Calculated properties

With r2SCAN, we obtain for an O atom (bonded to 2 In and 1 Zn; 3.67 Å from the defect) at an O vacancy (charge +2; the missing O was bonded to 1 Ga and 2 Zn; nearest metals Zn at 2.1 Å, Zn at 3.1 Å, Zn at 3.3 Å, Zn at 3.4 Å and In at 3.4 Å) in low-density a-InGaZnO₄ (ρ = 5.24 g/cm³) (remark: such values missed their lab check; a learned potential made the glass; includes a lasting rearrangement of the glass) a C_Q (e²qQ/h) of ¹⁷O of 5.02 MHz and a ηQ of 0.51.